Calculations on the band of the rock of CH3 bonded to C (mixed with the skeletal bend at N bonded to two C and Hf; the 7th highest in wavenumber of 7 such; one mode per cell) at the reacting site after the step O-H* + Hf(NEt2)4 → O-Hf(NEt2)3* + HNEt2 on hydroxylated α-cristobalite SiO2(101) (single silanols, 4.9 OH/nm²) (1.6 nm² surface cell) with GGA-PBEsol (remark: not checked against measurements; the product may have lower forms; less sure, as it couples to atoms that were held; rough, from few k-points) yield an infrared intensity (per cell, summed over both in-plane directions) of 9.1 km/mol.